DFT results

orthorhombic ordered Cd0.25Hg0.75S (Amm2)
functional: HSE06
energy relative to the I-42m order: -0.389 meV/atom